Task: estimate the LDA+U result for KTmS2 (No. 166).
Answer: ⟨vF⟩ 1.070 10⁵ m/s